Fe6Ga3Al2V in Immm
functional: DFT (PBEsol)
V–neighbour distance averaged over the 8 closest atoms: 2.452 Å